Sn₃S₃Se₂Te (P3m1) by r²SCAN+rVV10 → lowest zone-centre optic mode frequency (negative when imaginary) 17.26 cm-1
HfPdCuSi2 (I-4m2) by vdW-DF-cx → ΔHf -0.60 eV/atom
K₄SiCN₄ (C2/m) by PBEsol → conduction-band effective mass 0.67 m_0
ordered In₀.₈Al₀.₂P₀.₈Sb₀.₂ (Imm2), under uniaxial strain of +0.75% in the [010] direction by HSE06 → longest P–neighbour distance in the first coordination sphere 2.575 Å, average transverse strain -0.207 %
SnAu₂MgSr (I-4m2) by PBEsol → bulk modulus B0 67 GPa
In₂CaS₃O (Cm) by r2SCAN → ε(0) 14.9
RuCoNi2Si8 (P4/mmm) by HSE06 → lowest zone-centre optic mode frequency (negative when imaginary) 162.9 cm-1
BiOsBa₂O₆ (R-3), pressure: 6 GPa by HISS (remark: not the ground state) → lowest zone-centre optic mode frequency (negative when imaginary) 38.69 cm-1
ordered PdSnSe₀.₅S₂.₅ (Cm) by rVV10 → conduction-band effective mass 0.35 m_0
NaBr3 (P-1) by HSE06 (remark: without LO-TO splitting) → maximum zone-center phonon frequency (no LO-TO splitting) 206 cm-1
SrSbH (R3m) by r2SCAN → conduction-band effective mass 0.35 m_0
Ga₂AgKS₄ (I-42m) by PET-MAD-S 1.6 (machine-learned potential) → lowest zone-centre optic mode frequency (negative when imaginary) 33.76 cm-1
ordered In₀.₂₅Al₀.₇₅As (Pm) by LDA → cell volume per atom 23.5 A^3/atom
PbBrI (R-3m), -2% biaxial strain in the (0001) plane by HSE06+D3 (remark: without LO-TO splitting) → maximum zone-center phonon frequency (no LO-TO splitting) 138 cm-1
Na2LiMoF6 (Fm-3m) by HSE06 → lowest zone-centre optic mode frequency (negative when imaginary) -132.2 cm-1
SnPb₃MgTe₅ (R3m) by r2SCAN → conduction-band effective mass 0.16 m_0